Simulation summary

formula	space group	system	functional	remark	result	expt.
MnBiO$_{4}$	I4$_{1}$/amd	spins up-up-down-down	DFT-LDA	-	maximum atom-resolved spin moment 1.562 μB; E − E(FM start) 2.536 meV per Mn atom	-
LaV$_{2}$O$_{6}$	C2/m	+3% biaxial strain in the (010) plane	vdW-DF2	-	maximum atom-resolved spin moment 0.505 μB; strain energy 5.885 meV/atom; half-trace of the in-plane stress tensor (compression negative) 2.080 GPa	-
Sc$_{2}$CoSn	P4/mmm	-	MGGAC	doubtful	maximum atom-resolved spin moment 1.466 μB	-
MnRh$_{2}$Ga	Fm$\bar{3}$m	spins parallel	r²SCAN	-	maximum atom-resolved spin moment 3.822 μB	-
Na2CoF2Cl2	C2/m	spins parallel	r²SCAN	-	maximum atom-resolved spin moment 2.514 μB	-
CaCu$_{3}$SiGe$_{3}$O$_{12}$	R$\bar{3}$	-	MS1	-	maximum atom-resolved spin moment 0.691 μB	-
Ca$_{2}$MnO$_{3}$Br	P4/nmm	-	HSE06+D3(BJ)	not the ground state	maximum atom-resolved spin moment 3.356 μB	-
ErAgTe$_{2}$	P$\bar{4}$2$_{1}$m	at 4 GPa	N12-SX	-	maximum atom-resolved spin moment 2.984 μB	-
manganese(II) selenide (MnSe)	P$\bar{3}$m1	+1% biaxial strain in the (0001) plane	r²SCAN	-	maximum atom-resolved spin moment 4.204 μB	-
Ag2CoGeSe4	Pmn21	spins parallel	HISS	-	maximum atom-resolved spin moment 2.464 μB	-
H$_{4}$NiO$_{2}$F$_{2}$	C2/m	-	rev-vdW-DF2	-	maximum atom-resolved spin moment 1.670 μB	-
CsCrSO6	P312	spins parallel	GAM	-	maximum atom-resolved spin moment 1.469 μB	-
Cr$_{2}$Al	P$\bar{3}$m1	spins up-up-down	GGA-PBEsol	-	maximum atom-resolved spin moment 0.000 μB; ΔE relative to the FM-initialised state 0.000 meV per Cr atom; electronic DOS in a window of about ±0.4 eV centered on the Fermi energy 0.637 states/eV per atom	Cr2Al (I4/mmm): ordered moment = 0.95 μB (for Cr)
Ca$_{2}$CrO$_{3}$I	P4/nmm	on the lattice of Ca2CrO3Br	HSE06+D3(BJ)	-	maximum atom-resolved spin moment 2.473 μB	-
Y$_{4}$Fe$_{3}$Bi$_{8}$	P$\bar{4}$m2	-	GGA-PBE	-	maximum atom-resolved spin moment 2.000 μB	-
Rb$_{2}$CoF$_{6}$	Fm$\bar{3}$m	-3.6% uniaxial strain along [001]	r2SCAN+rVV10	-	maximum atom-resolved spin moment 3.462 μB; strain energy 1.467 meV/atom; applied uniaxial stress (σ > 0 for tension) -0.773 GPa	-
Sr$_{3}$MgFe$_{2}$O$_{9}$	P$\bar{3}$m1	-3% biaxial strain in the (0001) plane	vdW-DF-C09	-	maximum atom-resolved spin moment 2.127 μB	-
Sr$_{2}$NiF$_{6}$	P$\bar{3}$m1	-	PBEsol+U	-	maximum atom-resolved spin moment 1.762 μB	-
CrAl	Fd$\bar{3}$m	-	r2SCAN+SOC	-	maximum atom-resolved spin moment 2.970 μB; maximum on-site orbital magnetic moment (absolute value) 0.010 μB	-
CsRbMnCl$_{4}$Br$_{2}$	I$\bar{4}$m2	-	revTPSS	-	maximum atom-resolved spin moment 2.942 μB	-
CuCr$_{5}$Se$_{8}$	F$\bar{4}$3m	-1.2% biaxial strain in the (001) plane	HSE	-	maximum atom-resolved spin moment 3.540 μB	-
Ba$_{2}$CoCuN	P4/mmm	on the lattice of Ba2CoAuN	MS0	doubtful	maximum atom-resolved spin moment 1.150 μB	-
copper(II) metasilicate (CuSiO$_{3}$)	Pmma	-1.6% biaxial strain in the (001) plane	DFT-LDA	not the ground state	maximum atom-resolved spin moment 0.636 μB	-
CsNiRhCl$_{6}$	P$\bar{3}$1m	+3% shear strain between [11-20] and [1-100]	HSE	-	maximum atom-resolved spin moment 1.510 μB	-
VOCl	-	sheet, +1.2% biaxial strain in its plane	HSE	-	maximum atom-resolved spin moment 1.872 μB	-
CdLa2MnO6	R-3	-	r2SCAN+rVV10	-	maximum atom-resolved spin moment 2.632 μB	-
Rb2MnBr4	I4/mmm	-	r2SCAN+rVV10	not the ground state	maximum atom-resolved spin moment 4.605 μB	-
VS2	Fmm2	-	HSE06+D3(BJ)	-	maximum atom-resolved spin moment 1.128 μB	-
Ca$_{2}$IrInO$_{6}$	C2/m	-	MGGAC	-	maximum atom-resolved spin moment 1.214 μB	-
SrVF$_{6}$	R$\bar{3}$m	-	GGA-PBEsol	-	maximum atom-resolved spin moment 0.947 μB	-
Pb$_{4}$MnSe$_{2}$Te$_{3}$	I4mm	-2.4% biaxial strain in the (001) plane	GGA-PBEsol	not the ground state	maximum atom-resolved spin moment 4.345 μB; strain energy 13.83 meV/atom; half-trace of the in-plane stress tensor (compression negative) -3.203 GPa	-
Rb$_{2}$MgMnF$_{6}$	P4/mmm	+0.5% biaxial strain in the (001) plane	PBEsol+U	not the ground state	maximum atom-resolved spin moment 4.683 μB	-